PdZrSe₄ in No. 10, uniaxial [001] strain of +1.2%
functional: rev-vdW-DF2
density of states within about 0.2 eV of the Fermi level: 0.296 states/eV per atom
energy relative to the unstrained cell: 0.403 meV/atom
uniaxial stress, positive in tension: 0.600 GPa

HgSiNP in No. 187
functional: rev-vdW-DF2
density of states within about 0.2 eV of the Fermi level: 0.899 states/eV per atom

Cu₃SbTe₄ in No. 221
functional: DFT (PBEsol)
volume: 22.9 Å³ per atom

Zr₂HfSiO₈ in No. 82
functional: DFT (PBEsol)
remark: doubtful
mean electron mass: 2.56 electron masses

NiCu2 in I4/mmm, +1.6% biaxial strain in the (001) plane
functional: DFT (PBE)
strain normal to the (001) plane: -2.421 %

PbCdSnTe4 in R3m, -3% uniaxial strain along [0001]
functional: rev-vdW-DF2
volume: 31.3 Å³ per atom

Al₃B₃N₅P in No. 38
functional: DFT-LDA
density of states within about 0.4 eV of the Fermi level: 0.115 states/eV per atom

W in Im-3m
functional: DFT (PBEsol)
elastic constant C44: 150.9 GPa
experiment: C44 160.83 GPa (cubic, single crystal, 297 K)

In₄TeSeS₂ in No. 156
functional: PBE+D3(BJ)
energy of formation: -0.46 eV per atom

VPtLa₂O₆ in No. 123
functional: MACE-MPA-0 (machine-learned potential)
volume: 12.9 Å³ per atom

Sn₃CaSe₂S₂ in No. 123, under biaxial strain of +2% in the (001) plane
functional: DFT (PBEsol)
strain normal to the (001) plane: -0.476 %

ZnPtGd in No. 62
functional: PBE+U
energy of formation: -0.91 eV per atom

titanium orthosilicate (TiSiO₄) in No. 3, under biaxial strain of +3% in the (100) plane
functional: PBEsol+U
remark: doubtful
mean electron mass: 7.37 electron masses

GeAsSe, nanosheet
functional: DFT (PBEsol)
lowest optical phonon at the zone centre (negative if imaginary): 25.74 cm⁻¹

zinc-blende gallium(III) phosphide, (001) plane strained biaxially by +2.4%, remaining dimensions unchanged
functional: MACE-MPA-0 (machine-learned potential)
energy relative to the unstrained cell: 13.16 meV/atom
mean in-plane stress, positive in tension: 4.042 GPa

SbFeO3 in P4mm
functional: rSCAN
remark: not the ground state
volume: 12.8 Å³ per atom